DFT results

| Compound | Functional | Voigt-Reuss-Hill Poisson ratio ν_VRH | Polycrystalline longitudinal sound velocity [km/s] | Polycrystalline shear wave velocity [km/s] | Elastic-constant Debye temperature TD [K] |
|---|---|---|---|---|---|
| fluorite-type PtSn₂ | LDA | 0.387 | 3.736 | 1.605 | 192.5 |